First-principles data

At the HSE06-D3(BJ)//r2SCAN+rVV10 level, bis(2,4-dimethylpentadienyl)ruthenium adsorbed on a full inhibitor layer of (dimethylamino)trimethylsilane (bound by SiMe3(NMe2) + H* → SiC3H9* + C2H7N; 0.7 per nm²) on methylated amorphous SiO2 with 2.8 × 10¹⁴ Si-CH3/cm² and 1.4 × 10¹⁴ OH/cm² (SiOCH model) (1.45 nm² cell) (remark: not checked against measurements; one patch of a glass that a learned potential made; the slab may have a lower form) shows an adsorption energy for molecular (undissociated) adsorption, negative if favourable of -0.75 eV.